Simulation summary

## scandium zinc carbide Sc₃ZnC₂ (#194)
r2SCAN results
reflectivity at 450 nm: 46 %
reflectivity at 550 nm: 53 %
reflectivity at 633 nm: 53 %
reflectivity at 650 nm: 54 %

## YCu₈In₃ intermetallic (#160)
r2SCAN results
reflectivity at 450 nm: 58 %
reflectivity at 550 nm: 67 %
reflectivity at 633 nm: 67 %
reflectivity at 650 nm: 68 %

## Ru2HfGa (Fm-3m)
r2SCAN results
reflectivity at 450 nm: 33 %
reflectivity at 550 nm: 52 %
reflectivity at 633 nm: 47 %
reflectivity at 650 nm: 45 %

## mercury indium chloride HgInCl (#139)
r2SCAN+rVV10 results
reflectivity at 450 nm: 50 %
reflectivity at 550 nm: 42 %
reflectivity at 633 nm: 36 %
reflectivity at 650 nm: 36 %

## Ba3In2Si4 (C2/m)
r2SCAN results
reflectivity at 450 nm: 50 %
reflectivity at 550 nm: 45 %
reflectivity at 633 nm: 46 %
reflectivity at 650 nm: 46 %

## LaCuAsP (#44)
r2SCAN results
reflectivity at 450 nm: 46 %
reflectivity at 550 nm: 43 %
reflectivity at 633 nm: 42 %
reflectivity at 650 nm: 42 %

## hafnium cobalt silicide HfCo₂Si₂ (#139)
r2SCAN results
reflectivity at 450 nm: 42 %
reflectivity at 550 nm: 45 %
reflectivity at 633 nm: 49 %
reflectivity at 650 nm: 50 %

## strontium palladium aluminum germanide Sr₂Pd₄AlGe₃ (#115)
r2SCAN results
reflectivity at 450 nm: 52 %
reflectivity at 550 nm: 67 %
reflectivity at 633 nm: 70 %
reflectivity at 650 nm: 69 %

## Y₃Te₂Se₂ (#12)
r2SCAN+rVV10 results
reflectivity at 450 nm: 29 %
reflectivity at 550 nm: 24 %
reflectivity at 633 nm: 18 %
reflectivity at 650 nm: 17 %

## Cu₆Zn intermetallic (#148)
r2SCAN results
reflectivity at 450 nm: 63 %
reflectivity at 550 nm: 73 %
reflectivity at 633 nm: 84 %
reflectivity at 650 nm: 87 %

## BaAl₄ intermetallic (#139)
r2SCAN results
reflectivity at 450 nm: 65 %
reflectivity at 550 nm: 61 %
reflectivity at 633 nm: 60 %
reflectivity at 650 nm: 59 %

## Pd2Au2In3 (Cmmm)
r2SCAN results
reflectivity at 450 nm: 51 %
reflectivity at 550 nm: 65 %
reflectivity at 633 nm: 71 %
reflectivity at 650 nm: 72 %